First-principles data

Compound & Space group & Case & Theory & Remark & Density of states at the Fermi level [states/(eV atom)] \\
\hline
OsSi & #221 & free-standing 0.57 nm diameter [100] nanowire, wire stoichiometry Os$_3$Si$_3$, 6 atoms in the 1D unit cell & PBEsol + non-self-consistent spin-orbit coupling on rescaled r2SCAN geometries & functionals differ widely on its moments; its moments gain little, and may vanish with more k-points; run without spin, though it may be magnetic & 0.680 \\
Ru & #194 & randomly placed Br atoms on Ru sites, defect-to-lattice-site ratio 6.2:100 & LDA on PBEsol geometries & - & 0.86 \\
TiSi$_2$ & #70 & randomly placed Ag atoms on Ti sites, Ti-site fraction 36%, overall site fraction 11.9/100 & r2SCAN on PBEsol geometries & - & 0.35 \\
TaC & #225 & free-standing 1.93 nm thick (111) film, atomic layers: 15, termination: Ta on both faces & r2SCAN meta-GGA & - & 0.369 \\